Simulation summary

r²SCAN run on IrOsEuSi2 (No. 119) finished: states at Fermi level with spin-orbit coupling = 0.70 per eV per atom
r²SCAN run on Mn6Co5Ir (Immm) finished: states at Fermi level with spin-orbit coupling = 0.72 per eV per atom, cohesive energy with spin-orbit coupling = 4.25 eV/atom
r²SCAN run on Pd4AcEu (No. 216) finished: states at Fermi level with spin-orbit coupling = 0.80 per eV per atom
r²SCAN run on Au3Zr3Mg2 (No. 193) finished: states at Fermi level with spin-orbit coupling = 0.53 per eV per atom
r²SCAN run on Au5In4Al (P1) finished: states at Fermi level with spin-orbit coupling = 0.31 per eV per atom
r²SCAN run on Hf2TiP2 (P4/mbm) finished: states at Fermi level with spin-orbit coupling = 0.33 per eV per atom, cohesive energy with spin-orbit coupling = 5.90 eV/atom
r²SCAN run on Ta12O33As (No. 5) finished: states at Fermi level with spin-orbit coupling = 0.17 per eV per atom
r²SCAN run on Zn4AuNi2 (No. 139) finished: states at Fermi level with spin-orbit coupling = 0.37 per eV per atom
r²SCAN+U run on MgNi2SbO6 (R3) finished: states at Fermi level with spin-orbit coupling = 0.21 per eV per atom
r²SCAN run on PtBa (No. 63) finished: states at Fermi level with spin-orbit coupling = 0.08 per eV per atom
r²SCAN run on InAu4Mg (No. 65) finished: states at Fermi level with spin-orbit coupling = 0.30 per eV per atom
r²SCAN run on K2TlC2O6 (No. 12) finished: states at Fermi level with spin-orbit coupling = 0.09 per eV per atom
r²SCAN run on In2Pd6Te (No. 189) finished: states at Fermi level with spin-orbit coupling = 0.23 per eV per atom
r²SCAN+rVV10 run on Ti2IrTe6 (C2/m) finished: states at Fermi level with spin-orbit coupling = 0.27 per eV per atom
r²SCAN+rVV10 run on Cs2TlBi2 (C2/c) finished: states at Fermi level with spin-orbit coupling = 0.23 per eV per atom
r²SCAN run on Sc6GeAs2Te3 (No. 12) finished: states at Fermi level with spin-orbit coupling = 0.40 per eV per atom
r²SCAN run on TaMnNi4 (F-43m) finished: states at Fermi level with spin-orbit coupling = 0.57 per eV per atom, cohesive energy with spin-orbit coupling = 5.10 eV/atom
r²SCAN run on Al5Pt3Ca2 (No. 36) finished: states at Fermi level with spin-orbit coupling = 0.44 per eV per atom, cohesive energy with spin-orbit coupling = 4.67 eV/atom
r²SCAN run on YbCrMnP2 (I-4m2) finished: states at Fermi level with spin-orbit coupling = 0.84 per eV per atom
r²SCAN+rVV10 run on Bi6IrRh (No. 2) finished: states at Fermi level with spin-orbit coupling = 0.46 per eV per atom
r²SCAN run on CoTh2C (No. 63) finished: states at Fermi level with spin-orbit coupling = 0.62 per eV per atom
r²SCAN run on NiPt2Te4 (C2/m) finished: states at Fermi level with spin-orbit coupling = 0.49 per eV per atom
r²SCAN run on Sn3Rh4Ba2Sb (No. 115) finished: states at Fermi level with spin-orbit coupling = 0.62 per eV per atom
r²SCAN run on PdTaTi3 (No. 12) finished: states at Fermi level with spin-orbit coupling = 0.81 per eV per atom